Computed values

According to DFT (LDA), Fe substituting for Ti in 1T-TiS2 (P-3m1) (1 in 9) (remark: doubtful: it includes the strain energy of another functional's geometry) has a substitution energy of 3.70 eV.
At the PET-OMAD-S+D3(BJ) (machine-learned potential) level, Sn substituting for Zn in stannite Cu2ZnGeS4 (I-42m) (1 in 4) shows a substitution energy of 1.69 eV.
According to DFT (LDA), Bi substituting for Sn (site 2 of 2) in Sn3Si5 (I-42m) (1 in 15) (remark: doubtful) has a substitution energy of 1.07 eV.
According to DFT-HSE06, Cd_Sn in Sc6PtSn2 (P31m, no. 157) (1 in every 12 substituted) has a substitution energy of 1.26 eV.
According to DFT-HSE06, In_Pb in SrCaPb (Pnma, no. 62) (1 in every 8 substituted) (remark: doubtful: it includes the strain energy of another functional's geometry) has a substitution energy of 1.13 eV.
According to DFT-r2SCAN, Cl_O (site 3 of 3) in Sc3NO3 (P2_1/m, no. 11) (1 in every 12 substituted) has a substitution energy of 4.74 eV.
At the PET-MAD-S 1.6 (machine-learned potential) level, Te substituting for Se in Cd4AsSe2I (I-42m) (1 in 8) shows a substitution energy of 0.35 eV.
At the MS0 level, La_Hf (site 2 of 2) in Hf2TaSnS8 (P3m1, no. 156) (1 in every 8 substituted) (remark: doubtful: it includes the strain energy of another functional's geometry) shows a substitution energy of 1.81 eV.
At the DFT-HSE06 level, P substituting for C in Ti2C (R-3m) (1 in 12) (remark: doubtful: it includes the strain energy of another functional's geometry) shows a substitution energy of 0.82 eV.
According to MS1, Na_Pt in 1T-PtTe2 (1 in every 9 substituted) (remark: doubtful: it includes the strain energy of another functional's geometry) has a substitution energy of 1.57 eV.
According to r²SCAN+rVV10, Pb_Si (next to 4 Si) in ordered Si0.5Sn0.5 (I-4, no. 82) (1 in every 15 substituted) (remark: doubtful: it includes the strain energy of another functional's geometry) has a substitution energy of 0.81 eV.
According to DFT-PBEsol, In_Pd in CaPdSi (P2_1/c, no. 14) (1 in every 8 substituted) has a substitution energy of 1.62 eV.
At the PET-OMat-S (machine-learned potential) level, Al substituting for Rh in CaRhN (P42/mmc) (1 in 8) shows a substitution energy of -0.41 eV.
According to SCAN+rVV10, P_B in Sc2Rh5AlB2 (P4/mbm, no. 127) (1 in every 8 substituted) (remark: doubtful: it includes the strain energy of another functional's geometry) has a substitution energy of -0.14 eV.
At the r²SCAN-L level, Rh substituting for Co (site 2 of 3) in Y2FeCo3Si4 (P-4m2) (1 in 12) (remark: doubtful: it includes the strain energy of another functional's geometry) shows a substitution energy of -0.67 eV.
According to DFT-HSE06, Ge_Si in chalcopyrite MgSiAs2 (I-42d, no. 122) (1 in every 16 substituted) (remark: doubtful: it includes the strain energy of another functional's geometry) has a substitution energy of 0.23 eV.
According to DFT-HSE06, Hg_Al in Al2C (P6_3/mmc, no. 194) (1 in every 36 substituted) has a substitution energy of 2.64 eV.
At the DFT-PBEsol level, Nb substituting for W in WAs2 (C2/m) (1 in 12) shows a substitution energy of -1.39 eV.
At the DFT-PBEsol level, V substituting for Mn in MnFe2Al (Fm-3m) (1 in 8) (remark: not the ground state) shows a substitution energy of -1.13 eV.
According to DFT-r2SCAN, Mn substituting for Co in LaCoPdSb2 (Cmme) (1 in 6) (remark: doubtful) has a substitution energy of 0.32 eV.
At the PBEsol+SOC level, Al_Mg in CaMgGa2 (P4/mmm, no. 123) (1 in every 8 substituted) (remark: doubtful) shows a substitution energy of 0.28 eV.
According to DFT-PBEsol, Bi_Zr in SrZrGeO5 (C2/c, no. 15) (1 in every 4 substituted) has a substitution energy of 7.92 eV.
At the DFT-PBEsol level, Ge_Se in B3 BeSe (1 in every 27 substituted) (remark: doubtful) shows a substitution energy of 4.45 eV.
At the optB86b-vdW level, Pb_Pt in Pt2Al3 (P-3m1, no. 164) (1 in every 18 substituted) (remark: doubtful: it includes the strain energy of another functional's geometry) shows a substitution energy of 4.58 eV.